Computed values

the transition state of the gas-phase addition VOCl3 + BCl3 → V(BCl2O)Cl4, singlet path, step 2 of 2
functional: ωB97X-D3(BJ)
B–Cl distance (bond broken in the reaction): 2.28 Å
bond order (Mayer) of the B–Cl bond broken on going from reactants to products: 0.40
vanadium–chlorine distance for the bond that the reaction forms: 2.31 Å
bond order (Mayer) of the V–Cl bond formed on going from reactants to products: 0.89
boron–oxygen distance for the bond that the reaction forms: 1.42 Å
bond order (Mayer) of the B–O bond formed on going from reactants to products: 0.97

transition state of the gas-phase ligand exchange MoCp2Cl2 + BH3 → MoHCp2Cl + BH2Cl, along the singlet reaction coordinate
functional: ωB97X-D3(BJ)
forming B–Cl bond length: 1.92 Å
forming-bond B-Cl Mayer BO: 0.84